SCAN gives Ga3AlSb2As2 [P3m1] a N(E) within ~0.2 eV of E_F of 0.019 states/eV per atom.

SevenNet-l3i5 (machine-learned potential) predicts that NaNb4O5F [P4/mmm, #123] has a G_VRH of 56.66 GPa, a polycrystalline Young's modulus (Hill) of 150.7 GPa, an elastic tensor component C11 of 388.9 GPa, an elastic tensor component C12 of 86.19 GPa, an elastic tensor component C13 of 64.83 GPa and an elastic tensor component C33 of 195.8 GPa.

r2SCAN+rVV10 gives GeCr2SiTe6 [R3] a calculated bandgap energy of 0.49 eV.

PBEsol gives HfCoNiSi2 [I-4m2] a magnetic moment per atom of 0.09 μ_B/atom.

PBEsol gives Cr3Hf2ZrN6 [Amm2, #38] a longest center-to-vertex distance in the Zr coordination polyhedron of 2.319 Å.

revPBE gives ordered Ge0.5Si2.5N4 [Pm, #6] a calculated E_g (direct) of 4.284 eV.

PBEsol gives ordered In0.4Ga0.6P [C2, #5] a direction-averaged hole mass m_h (harmonic mean) of 0.154 mₑ.

vdW-DF-cx gives Sc3GaN4 [C2/c] (remark: doubtful: it includes the strain energy of another functional's geometry) a heat of formation of -1.85 eV/atom.